DFT results

lanthanum platinum silicide LaPtSi (I4₁md)
functional: LDA
mean density of states in a window of roughly ±0.2 eV centred on E_F: 0.661 states/eV per atom

Si₃GeSn₂ (P3m1), under biaxial strain of -1.5% in the (0001) plane
functional: PBEsol+SOC
mean density of states in a window of roughly ±0.2 eV centred on E_F: 0.037 states/eV per atom

Zr₃TeSe₅ (P31m), constrained to the Ti₃TeSe₅ lattice
functional: vdW-DF3-opt1
mean density of states in a window of roughly ±0.2 eV centred on E_F: 0.263 states/eV per atom

intermetallic Y₂ScRh₃ (P4/mmm)
functional: HSE06
mean density of states in a window of roughly ±0.2 eV centred on E_F: 0.312 states/eV per atom

intermetallic NbPt₂ (Immm), ε_biax = +1.6% in the (001) plane, all other strains zero
functional: PBEsol
mean density of states in a window of roughly ±0.2 eV centred on E_F: 0.576 states/eV per atom
average band velocity magnitude at E_F: 5.930 10⁵ m/s
E_strained − E_unstrained: 15.41 meV/atom
mean biaxial stress (tension positive): 9.425 GPa

Au3GaBi2 (I4/mmm)
functional: HSE06
mean density of states in a window of roughly ±0.2 eV centred on E_F: 0.366 states/eV per atom
stiffness matrix element C11: 79.93 GPa
stiffness matrix element C12: 80.07 GPa
stiffness matrix element C13: 43.88 GPa
stiffness matrix element C33: 148.2 GPa
stiffness matrix element C44: -5.73 GPa

intermetallic CaIrGa₃ (I4mm)
functional: LDA
mean density of states in a window of roughly ±0.2 eV centred on E_F: 0.464 states/eV per atom

intermetallic RhNi₂Co₃ (P4/mmm)
functional: HSE06
remark: doubtful: it relaxed to a cell whose proportions differ from the given one's by over 8%
mean density of states in a window of roughly ±0.2 eV centred on E_F: 0.372 states/eV per atom
spin polarization near E_F: -40.39 %
highest spin moment of any atom: 2.185 Bohr magnetons

tetragonal diplatinum silicide
functional: r2SCAN
mean density of states in a window of roughly ±0.2 eV centred on E_F: 0.236 states/eV per atom
average band velocity magnitude at E_F: 11.15 10⁵ m/s

intermetallic MoCoAl₂ (P4/mmm)
functional: r²SCAN+SOC
remark: not the ground state; doubtful
mean density of states in a window of roughly ±0.2 eV centred on E_F: 0.773 states/eV per atom

Nb3Ru (Pm-3n)
functional: optB88-vdW
mean density of states in a window of roughly ±0.2 eV centred on E_F: 0.757 states/eV per atom

CuNi2Al3 (P4/mmm)
functional: sX-LDA
mean density of states in a window of roughly ±0.2 eV centred on E_F: 0.213 states/eV per atom